Computed values

* A15 Nb$_{3}$Sn, (221) slab: r²SCAN surface energy 2.07 J/m^2
* Ti6VIr5 [Cmmm], (021) surface: r²SCAN surface energy 2.38 J/m^2